Computed values

[HSE06] bixbyite In2O3 (Ia-3), Y on In's site, C2-symmetric In site, neutral: shortest Y–O distance around Y (×2) = 2.20 Å, Y–O bond-stretching force constant (2 nearest O neighbours) = 5.7 eV/Å², interatomic distance r(Y–O) to the 3rd through 4th closest O atoms = 2.25 Å, Y–O stretching force constant for the 3rd to 4th nearest O atoms = 4.6 eV/Å², yttrium–oxygen separation for the 5th to 6th closest neighbouring oxygen atoms = 2.29 Å, bond-stretching force constant k between Y and its 5th through 6th closest O atoms = 3.3 eV/Å²
[HSE06] ZnInGaO4 (#160), Y incorporated on the Ga sublattice (YGa), modeled as ordered, uncharged defect: shortest Y–O distance around Y (×3) = 2.11 Å, Y–O bond-stretching force constant (3 nearest O neighbours) = 10.9 eV/Å², separation between yttrium and its 4th closest neighboring oxygen atom = 2.17 Å, bond-stretching force constant k between Y and its 4th closest O atom = 6.9 eV/Å², separation between yttrium and its 5th closest neighboring oxygen atom = 2.18 Å, bond-stretching force constant k between Y and its 5th closest O atom = 6.6 eV/Å²
[r2SCAN] tetragonal GeO2, Y incorporated on the Ge sublattice (YGe), q = -1: shortest Y–O distance around Y (×2) = 2.11 Å, interatomic distance r(Y–O) to the 3rd through 6th closest O atoms = 2.14 Å